DFT results

According to r2SCAN, aluminum-site tin in Sr₆Zn₅Al (space group P2/m) (1 in 4) has a D(E) averaged from about 0.4 eV below to about 0.4 eV above E_F of 0.647 states/eV per atom. At the HSE06 level, indium-site zinc in InGa₂BAs₄ (space group R3m) (1 in 4) shows a D(E) averaged from about 0.4 eV below to about 0.4 eV above E_F of 0.084 states/eV per atom. At the PBEsol level, tantalum-site molybdenum in TaCo₇ (space group Fm3̄m) (1 in 4) shows a D(E) averaged from about 0.4 eV below to about 0.4 eV above E_F of 1.188 states/eV per atom, a degree of spin polarisation around E_F of -38.85 % and a largest local magnetic moment (spin contribution) of 1.814 μB. At the PBEsol level, Ca substituting for Sr (site 1 of 2) in Sr2CuGa (space group R3m) (1 in 14) shows a D(E) averaged from about 0.4 eV below to about 0.4 eV above E_F of 0.803 states/eV per atom. According to PBEsol, ScCu₅Sn₂ (space group P4/mmm) has a D(E) averaged from about 0.4 eV below to about 0.4 eV above E_F of 0.334 states/eV per atom. At the LDA level, silicon-site lead in tantalum disilicide (TaSi₂) (space group P3₂12) (1 in 18) shows a D(E) averaged from about 0.4 eV below to about 0.4 eV above E_F of 0.304 states/eV per atom. According to PBEsol, a neutral vacant strontium site (13-fold site) in Sr₄Zn (space group I4/mmm) (25-atom cell) has a D(E) averaged from about 0.4 eV below to about 0.4 eV above E_F of 1.177 states/eV per atom. According to LDA, CaLa3Fe4O12 (space group Pm) has a D(E) averaged from about 0.4 eV below to about 0.4 eV above E_F of 0.463 states/eV per atom, a degree of spin polarisation around E_F of -42.62 % and a largest local magnetic moment (spin contribution) of 3.360 μB. According to HSE06, germanium-site magnesium (site 1 of 2) in Fe2P-type Pt₂Ge (16.7% Mg) has a D(E) averaged from about 0.4 eV below to about 0.4 eV above E_F of 0.283 states/eV per atom. At the OFR2 level, Cs₄Ta₃BiO₁₂ (space group Im3̄m) shows a D(E) averaged from about 0.4 eV below to about 0.4 eV above E_F of 0.561 states/eV per atom. According to r²SCAN+D3(BJ), a neutral palladium interstitial in BaPdSn₃ (space group I4mm) (25-atom cell) has a D(E) averaged from about 0.4 eV below to about 0.4 eV above E_F of 0.315 states/eV per atom. At the HISS level, ZrTa₃W₈ (space group P3m1) shows a D(E) averaged from about 0.4 eV below to about 0.4 eV above E_F of 0.415 states/eV per atom and an enthalpy of mixing ΔH_mix from the P63/mmc end members TaW₂ and ZrW₂ of -10.87 meV/atom. At the optB88-vdW level, zirconium-site tantalum in B33 ZrAl (1 in 12) shows a D(E) averaged from about 0.4 eV below to about 0.4 eV above E_F of 0.771 states/eV per atom. At the WC level, a neutral vacant tantalum site in TaRu₅ (space group C2/c) (36-atom cell) shows a D(E) averaged from about 0.4 eV below to about 0.4 eV above E_F of 1.049 states/eV per atom. According to r2SCAN, LiBa₃Ta₂O₉ (space group P3̄m1) has a D(E) averaged from about 0.4 eV below to about 0.4 eV above E_F of 0.634 states/eV per atom. According to r²SCAN+D3(BJ), V₂TaNbO₈ (space group Immm) (remark: doubtful: the run may have ended in a false, metastable or unconverged electronic or spin state) has a D(E) averaged from about 0.4 eV below to about 0.4 eV above E_F of 0.364 states/eV per atom and a degree of spin polarisation around E_F of 94.75 %. According to vdW-DF-cx, Sc₂SbS (space group Pnma) has a D(E) averaged from about 0.4 eV below to about 0.4 eV above E_F of 0.457 states/eV per atom. According to HSE12s, zinc-site gallium in ordered Mg₀.₅Zn₀.₅Ni₂ (space group F4̄3m) (1 in 4) has a D(E) averaged from about 0.4 eV below to about 0.4 eV above E_F of 0.571 states/eV per atom. At the LDA level, Ta substituting for Y (site 2 of 2) in Y3Zn2Ga4 (space group C2/m) (1 in 9) shows a D(E) averaged from about 0.4 eV below to about 0.4 eV above E_F of 0.470 states/eV per atom. At the r2SCAN level, SrIrZnGa (space group R3m) shows a D(E) averaged from about 0.4 eV below to about 0.4 eV above E_F of 0.456 states/eV per atom. At the PBEsol+SOC level, bismuth-site tin in SrCuBi (space group P6̄m2) (1 in 8) (remark: doubtful) shows a D(E) averaged from about 0.4 eV below to about 0.4 eV above E_F of 0.346 states/eV per atom. According to HSE06, Ca6AgGa5 (space group Cmmm) has a D(E) averaged from about 0.4 eV below to about 0.4 eV above E_F of 0.389 states/eV per atom. At the HSEsol level, silicon-site magnesium in dihafnium silicide (Hf₂Si) (space group I4/mcm) (1 in 8) shows a D(E) averaged from about 0.4 eV below to about 0.4 eV above E_F of 0.393 states/eV per atom. According to LDA, Mg₅Pd (space group P31m) has a D(E) averaged from about 0.4 eV below to about 0.4 eV above E_F of 0.385 states/eV per atom. According to r²SCAN+rVV10, a neutral vacant tin site in Hf₂Fe₃Sn (space group P6₃/mmc) (36-atom cell) has a D(E) averaged from about 0.4 eV below to about 0.4 eV above E_F of 0.636 states/eV per atom, a degree of spin polarisation around E_F of -22.66 %, a total magnetic moment per cell of 29.17 μB and a largest local magnetic moment (spin contribution) of 2.474 μB. According to PBEsol, a neutral Co-on-Mn antisite in Mn2IrCo3Ga2 (space group P-4m2) (32-atom cell) has a D(E) averaged from about 0.4 eV below to about 0.4 eV above E_F of 0.687 states/eV per atom, a degree of spin polarisation around E_F of 33.67 %, a total magnetic moment per cell of 32.74 μB and a largest local magnetic moment (spin contribution) of 2.828 μB. According to r2SCAN, a neutral Sc vacancy in LaSc2Ga2 (space group I4/mmm) (25-atom cell) has a D(E) averaged from about 0.4 eV below to about 0.4 eV above E_F of 0.933 states/eV per atom. At the MVS level, CaPd₃Ge₂ (space group P6₃/mmc) shows a D(E) averaged from about 0.4 eV below to about 0.4 eV above E_F of 0.430 states/eV per atom. According to r²SCAN+D3(BJ)-ATM, Sc substituting for Al in PdAl2 (space group Fm-3m) (1 in 16) has a D(E) averaged from about 0.4 eV below to about 0.4 eV above E_F of 0.391 states/eV per atom. At the HISS level, neutral antisite scandium on the gallium sublattice in ScPdGa (space group P6̄m2) (36-atom cell) shows a D(E) averaged from about 0.4 eV below to about 0.4 eV above E_F of 0.382 states/eV per atom. At the LDA level, Cu₃SbS₄ (space group Pmn2₁) shows a D(E) averaged from about 0.4 eV below to about 0.4 eV above E_F of 0.296 states/eV per atom. At the r2SCAN level, cobalt-site aluminum in D019 WCo₃ (1 in 18) shows a D(E) averaged from about 0.4 eV below to about 0.4 eV above E_F of 0.615 states/eV per atom, a degree of spin polarisation around E_F of 6.68 %, a total magnetic moment per cell of 8.099 μB and a largest local magnetic moment (spin contribution) of 1.009 μB.